Simulation summary

According to LDA, Ba4SO3 (P-43m) has an atomic volume of 27.9 Å3/atom.
According to PET-OMAD-S (machine-learned potential), W₂Si₃Ge (Amm2) has an atomic volume of 13.8 Å3/atom.
At the r²SCAN+rVV10 level, CuPd₃Fe (Cmcm) shows an atomic volume of 13.6 Å3/atom.
According to r2SCAN, Cr₂IrPO₈ (Cmmm) (remark: doubtful) has an atomic volume of 9.4 Å3/atom.